DFT results

Zr₂TiPdNi₃P₄ (space group Pm)
functional: HSE06
density of states within about 0.4 eV of the Fermi energy: 0.203 states/eV per atom